CaScS2 (space group R-3m, rhombohedral) by PET-OMat-S (machine-learned potential) → formation energy -2.0 eV/atom
La4CuZn (space group P4/mmm, tetragonal) by PET-OMAD-S (machine-learned potential) (remark: doubtful: it relaxed to a cell whose proportions differ from the given one's by over 8%) → formation energy -0.3 eV/atom
TiPt2Se3Te3 (space group P3m1, trigonal) by BEEF-vdW → formation energy -0.4 eV/atom
Pd6InSb (space group P-6m2, hexagonal) by MS2 (remark: doubtful: it includes the strain energy of another functional's geometry) → formation energy -0.5 eV/atom
In4NP2Sb (space group P-4m2, tetragonal) by LDA → formation energy 0.0 eV/atom
HfCoP (space group P-62m) by LDA (remark: doubtful: it includes the strain energy of another functional's geometry) → formation energy -1.2 eV/atom
ScZn2Al (space group P4/mmm) by PET-OMat-S (machine-learned potential) → formation energy -0.3 eV/atom
Au2InAlS2Se2 (space group P1, triclinic) by MACE-MPA-0 (machine-learned potential) → formation energy -0.4 eV/atom
BaVPO6 (space group P312, trigonal) by r2SCAN → formation energy -2.6 eV/atom
LuSc2AlO6 (space group R3, rhombohedral) by r2SCAN → formation energy -3.6 eV/atom
Pd2Cu3In3 (space group P-62m, hexagonal) by PET-OMat-S (machine-learned potential) (remark: doubtful: it relaxed to a cell whose proportions differ from the given one's by over 8%) → formation energy -0.2 eV/atom
TaRuN (space group P4/nmm, tetragonal) by r2SCAN → formation energy -0.7 eV/atom
Ga2S5 (space group C2/m, monoclinic) by r2SCAN+D4 → formation energy -0.5 eV/atom
Nb2Ti3Ir (space group R-3m, rhombohedral) by LDA (remark: doubtful: it includes the strain energy of another functional's geometry) → formation energy -0.3 eV/atom
LiAg3O2 (space group Pn-3m) by MS-PBEl → formation energy -0.1 eV/atom
Ti5WZn2 (space group I4/mmm, tetragonal) by HSE06 → formation energy -0.1 eV/atom
Ga5Al3N8 (space group P3m1, trigonal) by PET-OMAD-S (machine-learned potential) → formation energy -0.9 eV/atom
YRuIrGa2 (space group I-4m2, tetragonal) by BLYP → formation energy -0.6 eV/atom
Sr2ScNbO6 (space group Fm-3m, cubic) by r2SCAN+D3(BJ)-ATM → formation energy -3.4 eV/atom
TiPtSe3Te (space group P3m1, trigonal) by HSE06+D3(BJ) → formation energy -0.8 eV/atom
MoSi3C4 (space group Cm, monoclinic) by HSE06 → formation energy 0.2 eV/atom
K2GaO2F (space group P-3m1, trigonal) by r2SCAN → formation energy -2.2 eV/atom
Mg6In2C (space group P4/mmm, tetragonal) by PBEsol → formation energy 0.0 eV/atom
LaZn2Al2 (space group I4/mmm, tetragonal) by HSE06 (remark: doubtful: it includes the strain energy of another functional's geometry) → formation energy -0.5 eV/atom
Ta2WRu3 (space group Amm2, orthorhombic) by PBEsol → formation energy -0.1 eV/atom
Al4BAs3Bi2 (space group R3m, rhombohedral) by PBEsol → formation energy 0.1 eV/atom
Li8SF6 (space group R-3) by r2SCAN+D4 → formation energy -2.8 eV/atom
MgTi (space group Cmme) by LAK (remark: doubtful: it includes the strain energy of another functional's geometry) → formation energy 0.0 eV/atom
RbLiCdTe2 (space group I-4m2, tetragonal) by r2SCAN → formation energy -1.0 eV/atom
L12 PtPd3 (space group Pm-3m) by RPA@r2SCAN → formation energy 0.0 eV/atom
FrRbAg2Te2 (space group P-3m1, trigonal) by PBEsol → formation energy -0.6 eV/atom
BeAgVO4 (space group I-4, tetragonal) by LDA → formation energy -2.2 eV/atom